First-principles data

Formula	Symmetry	System	Theory	Remark	Principal ²⁷Al hyperfine coupling of smallest magnitude [MHz]	²⁷Al principal hyperfine constant A$_{ii}$ (middle in magnitude) [MHz]	Largest-magnitude principal value of the ²⁷Al hyperfine tensor [MHz]
α-alumina	R$\bar{3}$c	Sb at the Al position, charge +1, spin 1/2, about C3 symmetry, nucleus: Al with 6 O at 1.81 to 1.98 Å, 2.93 Å from the atom with the most spin, mean of 3 alike	hybrid DFT (HSE06)	this charge is never the stable one; the isotropic part lacks core polarization	-3.15	-4.09	-4.45
aluminum nitride	-	C at the Al position, charge 0, spin 1/2, about Cs symmetry, nucleus: Al with 4 N at 1.87 to 1.94 Å, 2.62 Å from the atom with the most spin, mean of 2 alike	hybrid DFT (HSE06)	the isotropic part lacks core polarization	35.8	36.7	43.1